Simulation summary

Ta2Mo2O11 (R-3m) was studied in r2SCAN meta-GGA, where its electronic contribution to the dielectric constant equals 4.15.